First-principles data

We ran r²SCAN+rVV10 on the ligand transfer F* + Ga(NMe2)3 → NMe2* + GaF(NMe2)2, which hands NMe2 to a top In atom (originally bonded to 6 F) on InF$_{3}$(01$\bar{1}$2) facet (1.17 nm² cell) (remark: the saddle may be that of another motion) and found that its zero-point correction to the activation barrier (from the adsorbed state) is -0.02 eV and its zero-point correction to the transition-state energy (relative to the separated reactants) is -0.03 eV.